First-principles data

SevenNet-0 (machine-learned potential) predicts that a neutral O interstitial in Sn3BiTe4 (R-3m) (32-atom cell, from the pure elements) has a defect formation energy of -1.0 eV.
HSE06 predicts that an Ag dopant on an Ir site (Ag<sub>Ir</sub>) in Ir-Ni-Cu-Al compound IrNiCu<sub>2</sub>Al<sub>4</sub> (Cmm2, no. 35) (1 in 4) has a density of states within about 0.4 eV of the Fermi level of 0.223 states/eV per atom.